First-principles data

CoRu4Al5 (P4/mmm)
functional: DFT (r2SCAN)
remark: The state that began with all its spins parallel has moments of quite other sizes, and lies 15 meV per spin above this order in r2SCAN, which is far less than in the model. So its spins don't follow the model, and none of these values can be relied on
Neel temperature: 81 K
Curie–Weiss temperature: -136 K

copper(I) oxide (Cu$_2$O) (Cmcm, orthorhombic)
functional: GW (G₀W₀@r2SCAN)
calculated minimum direct band gap: 2.00 eV
Z$_{VBM}$: 0.68
quasiparticle residue at the bottom of the conduction band: 0.70
calculated fundamental gap including spin–orbit effects: 1.66 eV
calculated smallest same-k valence-to-conduction gap with SOC: 2.00 eV
lab value: Cu2O (cuprite, Pn-3m): band gap 2.1 eV, band gap 2.2 eV

Sr4RhGa (C2/c)
functional: DFT (r2SCAN)
η of the EFG at Rh: 0.06

Sr$_5$Bi$_2$OS (P4/mmm, tetragonal)
functional: r2SCAN + spin-orbit coupling
remark: The undoped crystal's own electrons and holes change the coefficient by 10 μV/K or more up to 10¹⁸ per cm³ at 900 K, and the second set's often at heavier doping and lower temperature too. Those values hang on the gap, and on giving electrons and holes the same relaxation time. r2SCAN usually makes a gap too narrow. HSE06 gives these bands a gap of 0.90 eV
relaxation-time-normalized electrical conductivity of the undoped crystal at room temperature: 1e-06 ×10¹⁸ per Ω m s